Simulation summary

## AgF₂Na (P6₃/mmc)
DFT (r2SCAN) results
density ρ: 5.31 g/cm³
E_hull (compound itself excluded from the hull): -1 meV/atom
cohesive energy: 3.48 eV/atom

## AlB₂O₆Sc (C2/c)
hybrid DFT (HSE06) results
calculated minimum direct band gap: 6.44 eV

## BiMn₂Sb (P-3m1)
DFT (r2SCAN) results
maximum atomic magnetic moment μ_max: 4.05 μB
magnetization: 0.97 T
abs((N_↑ − N_↓)/(N_↑ + N_↓)) at E_F: 12 %
ferromagnetic stabilization energy relative to the lowest competing magnetic order: 71 meV per magnetic atom

## Br₆Cs₂Ta (I4/mmm)
r2SCAN+rVV10 results
maximum atomic magnetic moment μ_max: 0.60 μB
magnetization: 0.00 T
ferromagnetic stabilization energy relative to the lowest competing magnetic order: -6 meV per magnetic atom